Calculated properties

film of hexagonal Ta2GaC(0001) on hexagonal Ru(10-11), fit 3 | r2SCAN+rVV10 | work of separation 6.10 J/m² | shortest distance across 2.44 Å | contact potential -0.0748 eV
film of cubic BN(110) on TiO2(110) [P4_2/mnm] | r2SCAN+rVV10 | work of separation 0.383 J/m² | shortest distance across 1.49 Å | interface dipole 0.760 eV
film of hexagonal MoP(10-10) on tetragonal FeGa3(001) | r2SCAN+rVV10 (remark: this method failed a lab check: work of separation) | work of separation 2.25 J/m²
film of cubic AlP(110) on trirutile-type Bi2MgO6(110) | r2SCAN+rVV10 | work of separation 4.44 J/m² | shortest distance across 1.56 Å | interface dipole -1.29 eV